crystal  space group  system  functional  remark  result
gas-phase dissociative ionization e⁻ + GaH2(NEtMe) → GaH2 + NEtMe⁺ (rearranged) + 2 e⁻  -  -  ωB97M-V//ωB97X-D3(BJ)  not checked against measurements  thermochemical reaction threshold ΔE(0 K) 8.55 eV
am-InGaZnO4  -  Ga atom (bonded to 6 O; to 5 O without the defect; 3.61 Å from the defect) at an O vacancy (charge 0; the missing O was bonded to 3 In and 1 Zn; nearest metals In at 1.5 Å, In at 2.0 Å, In at 2.4 Å, Zn at 2.5 Å and Zn at 3.1 Å)  r2SCAN  not checked against measurements; a learned potential made the glass; with the core hole its sign may differ  initial-state gallium 1s core-electron binding energy minus its mean value in the film without defects 0.08 eV; initial-state Ga 1s core-level binding energy shift relative to the same atom in the defect-free structure -0.21 eV
wurtzite aluminum nitride  P63mc  Fe interstitial defect  r2SCAN with HSE06 band edges  a lower state may be missing  most positive stable charge 3 e
H-covered Si(001)-2×1  -  band of the bend of GeH bonded to two Si (the lower in wavenumber of 2 such; one mode per cell) at the reacting site after the step H* + H* → H2(g) (with both atoms from the first of two neighbouring top atoms that aren't dimerised (SiH-H and GeH-H); each site atom also has an outer H), 2.4 nm² cell  rev-vdW-DF2  not checked against measurements; the product may have lower forms  out-of-plane IR intensity per cell 0.0 km/mol
monolayer H-MoTe2 on a polar monolayer of CuInP2S6  -  √3×√3 on 1×1 cells, rotated by 30°, the polar layer strained to fit, the polar layer's dipole towards H-MoTe2, which lies on its side with the Cu  optB86b-vdW  not checked against measurements  valence band offset (H-MoTe2's edge minus the polar layer's) 0.864 eV; valence band edge of H-MoTe2 relative to the vacuum below the polar layer -5.602 eV; conduction band offset (H-MoTe2's edge minus the polar layer's) 0.194 eV; conduction band edge of H-MoTe2 relative to the vacuum below the polar layer -4.442 eV
gaseous BH(NMe2)2  -  name: bis(dimethylamino)borane  PBE0-D3(BJ)//ωB97X-D3(BJ)  not checked against measurements  adiabatic ionization energy 7.45 eV
threefold-coordinated Si with two O and one Si neighbours and an unpaired dangling bond, near the SiO2/Si(001) interface (model 2)  -  0.9 Å into the amorphous SiO2 from interface 1, total charge 0, reaction: Si• + H2 → Si-H + H  r2SCAN + harmonic transition-state theory  one path at one site in one model; only H's modes are counted; no tunnelling; the same calculation in HSE06 missed its lab check  H/D KIE for the forward step at 125 °C 3.4; H/D KIE for the forward step at 400 °C 2.5
wz-ZnO:Li,Sc with 8.33% Li and 8.33% Sc as percentages of all cation sites  -  cell and ions relaxed to zero stress, single Zn40Li4Sc4O48 SQS cell  r2SCAN+rVV10  -  crystal volume per cation-sublattice site 23.53 Å³; c/a lattice parameter ratio 1.576; ū (cell-averaged internal parameter) 0.3896
OH-terminated amorphous HfO2 (6.7 OH nm⁻²)  -  intact adsorbed SiMe3(NMe2), adsorption density 0.84 nm⁻²  r2SCAN on r2SCAN+rVV10 geometries  one small patch, and a learned potential made the glass  ΔVL on adsorption with respect to the adsorbate-free substrate -0.32 eV
a-InGaZnO (In:Ga:Zn = 1:2:1)  -  In atom (bonded to 6 O at 2.05 to 2.26 Å), pristine, quenched model 1  r2SCAN  such values missed their lab check, which had only other elements; a learned potential made the glass  C_Q (e²qQ/h) of ¹¹⁵In -206 MHz; quadrupole asymmetry parameter η 0.64
Si36N22C28H54 model of a-SiCN:H at 39 at% H  -  reaction Si-CH3 + NH3 → Si-NH2 + CH4 of one molecule with one Si-CH3 bond, reactant complex at a single typical site: bond length 1.87 Å, Si under attack with 1 N and 3 C neighbors, departing C with 3 H and 1 Si neighbors at 105°, 113° and 116° to the bond  r2SCAN+rVV10  the glass is a bond-switching model  net atomic charge on the attacked Si (Bader) 2.91 e; leaving C Bader charge -0.64 e; Bader charge q of the N from the incoming molecule -1.48 e; net atomic charge of the transferred H from Bader analysis 0.44 e
La-substituted wurtzite AlN (16.7% cation-site substitution)  -  cell and ions relaxed to zero stress, single Al40La8N48 SQS cell  PBEsol  -  c-axis longitudinal speed of sound under open-circuit conditions 8.45 km s⁻¹
BN  F-43m  Zr on B's site, charge +1, no free-carrier scattering, 1e20 defects/cm³  r2SCAN + T-matrix and Boltzmann transport  this method missed its lab check on dopants that give free carriers  κ_lat at room temperature with the defects modeled as pure mass disorder 341 W/m-K
Ru(0001)-(2×2) with 0.25 ML of O in hcp sites  -  surface Ru atom (bonded to H and 9 Ru; 1.2 Å below the adsorbate-free surface's top heavy atom) beside the adsorbed product of the step SiMe3(NMe2) → SiMe3* + NMe2*, adsorption density 0.99 nm⁻²  r2SCAN ΔSCF on r2SCAN+rVV10 geometries  its lab check passed, but had no case like this; the product may have lower forms  Ru 3d5/2 BE (vs. E_F, one-point calibration to experiment) 279.56 eV; ΔE_B(Ru 3d5/2) relative to the substrate line -0.44 eV; initial-state component of the Ru 3d5/2 binding energy shift with respect to the substrate line -0.40 eV; Ru 3d5/2 XPS shift due to final-state effects, measured from the substrate's own peak -0.04 eV
slab model of the monoclinic Hf0.5Zr0.5O2 (001) surface (P21/c, free-standing, 8 cation layers)  -  Hf/Zr/Hf/Zr plane sequence, bare faces  r2SCAN+rVV10  not checked against measurements; the k-mesh can miss a band edge  ionization energy of the surface with the higher vacuum level 7.31 eV; E_vac − E_VBM at the surface with the lower E_vac 7.14 eV; higher-vacuum-level-side electron affinity 3.51 eV; EA (lower-vacuum-level face) 3.34 eV; calculated energy gap (counting any surface states) 3.80 eV
a-InGaZnO (In:Ga:Zn = 2:3:1)  -  O atom (bonded to 3 Ga at 1.83 to 1.87 Å), pristine, quenched model 2  HSE06 on r2SCAN geometries  such values missed their lab check; a learned potential made the glass  ¹⁷O C_Q 6.61 MHz